lithium oxide (Li$_{2}$O) (Fm-3m, #225), biaxial ε$_{∥}$ = +1.2%, (110) plane
functional: DFT-PBEsol
softest optical mode frequency at q = 0 (negative if unstable): 421.0 cm⁻¹

MoSSe (P-6m2, #187), +6.75% shear, axes [11-20] and [1-100]
functional: PBE+D3(BJ)
softest optical mode frequency at q = 0 (negative if unstable): 31.09 cm⁻¹

KLuHf2Se6 (Amm2)
functional: PET-OMat-S (machine-learned potential)
softest optical mode frequency at q = 0 (negative if unstable): -52.30 cm⁻¹

gallium arsenide (GaAs), atomically thin sheet
functional: DFT-PBE
softest optical mode frequency at q = 0 (negative if unstable): -110.3 cm⁻¹

CrMoS$_{4}$ (P-6m2, #187), biaxial ε$_{∥}$ = -1.2%, (0001) plane
functional: DFT (LDA)
softest optical mode frequency at q = 0 (negative if unstable): 44.74 cm⁻¹

ordered In$_{0.25}$Al$_{0.75}$ (Cmmm, #65)
functional: DFT-PBEsol
softest optical mode frequency at q = 0 (negative if unstable): 40.51 cm⁻¹

ordered ZnS$_{0.5}$Te$_{0.5}$ (P3m1, #156)
functional: DFT-PBEsol
softest optical mode frequency at q = 0 (negative if unstable): 48.02 cm⁻¹

BrClN$_{2}$Ti$_{2}$ (Pmm2, #25)
functional: PET-OMat-S+D3(BJ) (machine-learned potential)
softest optical mode frequency at q = 0 (negative if unstable): 77.65 cm⁻¹

Ti2Pt2SiGe (P-4m2), -3.6% uniaxial strain along [100]
functional: PET-OMAD-S (machine-learned potential)
softest optical mode frequency at q = 0 (negative if unstable): 105.1 cm⁻¹

GaP (P63mc), at 10 GPa
functional: DFT (LDA)
softest optical mode frequency at q = 0 (negative if unstable): 60.99 cm⁻¹
average electronic part of the relative permittivity: 9.999
measured: GaP (F-43m) at ambient pressure: electronic permittivity = 9.2 (single crystal)

hcp cobalt (P6$_{3}$/mmc, #194)
functional: EAM (force field)
softest optical mode frequency at q = 0 (negative if unstable): 163.5 cm⁻¹

Eu2STe (P4/mmm)
functional: DFT-PBE
softest optical mode frequency at q = 0 (negative if unstable): 44.62 cm⁻¹

strontium hafnate (SrHfO$_{3}$) (Cmcm, #63)
functional: DFT-PBEsol
softest optical mode frequency at q = 0 (negative if unstable): -76.40 cm⁻¹
average electronic part of the relative permittivity: 4.440
directionally averaged long-wavelength refractive index: 2.107

Si$_{4}$Ti$_{2}$VZr (Pmmm, #47)
functional: PET-OMat-S (machine-learned potential)
softest optical mode frequency at q = 0 (negative if unstable): -112.8 cm⁻¹

ordered In$_{0.5}$Ga$_{0.5}$Se (R3m, #160), biaxial ε$_{∥}$ = -1%, (0001) plane
functional: DFT (LDA)
softest optical mode frequency at q = 0 (negative if unstable): 47.45 cm⁻¹

AsCdMg$_{2}$P (P3m1, #156), biaxial ε$_{∥}$ = -1.2%, (0001) plane
functional: SevenNet-l3i5 (machine-learned potential)
softest optical mode frequency at q = 0 (negative if unstable): 91.43 cm⁻¹

HfN$_{2}$V (P-6m2, #187)
functional: PET-OMat-S (machine-learned potential)
softest optical mode frequency at q = 0 (negative if unstable): 174.8 cm⁻¹

Hf$_{3}$P$_{4}$ (I-43d, #220)
functional: PET-OMat-S (machine-learned potential)
softest optical mode frequency at q = 0 (negative if unstable): 63.10 cm⁻¹

fluorite calcium fluoride, +0.5% [001] uniaxial strain
functional: MACE-MPA-0 (machine-learned potential)
softest optical mode frequency at q = 0 (negative if unstable): 207.9 cm⁻¹

TiNb2N3 (C2/m)
functional: DFT-PBEsol
softest optical mode frequency at q = 0 (negative if unstable): 57.26 cm⁻¹

hcp copper, biaxial ε$_{∥}$ = +3%, (11-20) plane
functional: MEAM (force field)
softest optical mode frequency at q = 0 (negative if unstable): 92.80 cm⁻¹

As$_{2}$B$_{3}$Sb (P3m1, #156), -2.4% strain along the [0001] axis, no transverse cell relaxation
functional: DFT-PBEsol
softest optical mode frequency at q = 0 (negative if unstable): 96.17 cm⁻¹
average electronic part of the relative permittivity: 10.42
directionally averaged long-wavelength refractive index: 3.228

HfNbC2 (P4/mmm)
functional: DFT-r2SCAN
softest optical mode frequency at q = 0 (negative if unstable): 187.7 cm⁻¹

ordered Hf$_{0.5}$Zr$_{0.5}$Se$_{2}$ (P-3m1, #164)
functional: DFT (LDA)
softest optical mode frequency at q = 0 (negative if unstable): 27.06 cm⁻¹

InLi$_{2}$O$_{4}$Sc (P-3m1, #164)
functional: MACE-MPA-0 (machine-learned potential)
softest optical mode frequency at q = 0 (negative if unstable): -132.3 cm⁻¹

AlSn (P6$_{3}$/mmc, #194)
functional: WC
softest optical mode frequency at q = 0 (negative if unstable): 97.48 cm⁻¹

aluminum orthoborate (AlBO$_{3}$) (R-3c, #167), at the lattice parameters of ScBO$_{3}$
functional: DFT-PBEsol
softest optical mode frequency at q = 0 (negative if unstable): -81.93 cm⁻¹
average electronic part of the relative permittivity: 3.387
directionally averaged long-wavelength refractive index: 1.840
optical birefringence (extraordinary minus ordinary): -0.102

ordered ZnS$_{0.6}$Se$_{0.4}$ (R3m, #160)
functional: DFT-PBEsol
softest optical mode frequency at q = 0 (negative if unstable): 40.03 cm⁻¹
average electronic part of the relative permittivity: 6.564

CuAu-I-type GaAs$_{0.5}$Sb$_{0.5}$, biaxial ε$_{∥}$ = +1.2%, (001) plane
functional: DFT-r2SCAN
softest optical mode frequency at q = 0 (negative if unstable): 68.21 cm⁻¹

Al$_{2}$LaO$_{6}$Y (P4/mmm, #123)
functional: DFT-PBEsol
softest optical mode frequency at q = 0 (negative if unstable): -159.2 cm⁻¹

ilmenite magnesium metastannate
functional: DFT (LDA)
softest optical mode frequency at q = 0 (negative if unstable): 158.8 cm⁻¹
average electronic part of the relative permittivity: 3.808
directionally averaged long-wavelength refractive index: 1.951
optical birefringence (extraordinary minus ordinary): -0.091

zirconium nitride chloride (ZrNCl), atomically thin sheet, uniaxially strained in-plane by -1.5%, normal to a shortest lattice vector
functional: DFT-r2SCAN
softest optical mode frequency at q = 0 (negative if unstable): 118.3 cm⁻¹